Simulation summary

1. AgCuAl in #107: r2SCAN (remark: doubtful: it relaxed to a cell whose proportions differ from the given one's by over 8%; without LO-TO splitting) maximum zone-center phonon frequency (no LO-TO splitting) 260 1/cm